1. BaAgVTe3 in P21/m, (001) surface, 9.5 Å film: PBEsol+DMFT largest screened d-shell local moment in the paramagnetic phase 2.469 μ_B, maximum equal-time d-shell moment 2.797 μ_B
2. Ni9VSc2 in P4/mmm, Zr incorporated on the vanadium sublattice, 1 in 4: DFT (PBEsol) DOS within ~0.4 eV of E_F 0.775 states/eV per atom
3. Al3Ga2AgLi3 in P-62m: DFT (PBEsol) DOS within ~0.4 eV of E_F 0.282 states/eV per atom
4. Ni4IrNb in F-43m, neutral Ni-site vacancy, 24-atom cell: r2SCAN meta-GGA DOS within ~0.4 eV of E_F 0.914 states/eV per atom, electron spin polarization in an energy window around E_F -26.06 %, maximum local spin moment 0.477 μ_B
5. Ag2Te2Se (0 0 1) in C2/m, 17.1 Å film: DFT (PBEsol) work function 5.29 eV
6. MoAs (11-20) in P-6m2, 8.3 Å film: DFT-LDA calculated E_g 0.00 eV
7. Ni2Si (1 1 1) in Fm-3m, 12.1 Å film: DFT (PBEsol) specific surface energy 1.59 J m⁻²
8. Cu7Au3 in P-1, neutral Cu-on-Au antisite (next to 2 Au and 10 Cu), 30-atom cell: r2SCAN meta-GGA DOS within ~0.4 eV of E_F 0.281 states/eV per atom
9. TiTa2W3 in P4/mmm: optB86b-vdW DOS within ~0.4 eV of E_F 1.063 states/eV per atom
10. Al6Ir5 (0 0 1) in Immm, 12.7 Å film: r2SCAN meta-GGA calculated E_g 0.00 eV
11. Y4P4TeSe3 in Cm: r2SCAN meta-GGA formation energy from the elements -1.52 eV/atom
12. RbUAuTe3 in Cmcm, (110) surface, 4.2 Å film: HISS magnetization M 0.33 μ_B/atom
13. NiCo2TaSi5, (11-20)-cut slab, about 8 Å thick (on the ordered crystal's own axes): N12 DOS within ~0.2 eV of E_F 0.515 states/eV per atom
14. Ga7Zn2Ca2Sr in R-3m: DFT (PBEsol) elastic stiffness constant C33 102.8 GPa, elastic stiffness constant C44 36.57 GPa, highest Γ-point phonon frequency of the simulation cell 222.7 1/cm, energy of mixing ΔE_mix (reference states: SrCa2Zn9 and SrCa2Ga9, both in space group R-3m) -43.19 meV/atom, ν_H 0.255, polycrystalline longitudinal elastic wave velocity v_l 4.272 km s⁻¹
15. Ni2ScP2 in P-3m1: PBEsol+DMFT largest screened d-shell local moment in the paramagnetic phase 0.086 μ_B, maximum equal-time d-shell moment 1.020 μ_B
16. Al2Se5 in C2/m, free-standing 2D crystal, 1 layer: DFT-LDA average electron effective mass 0.27 m_e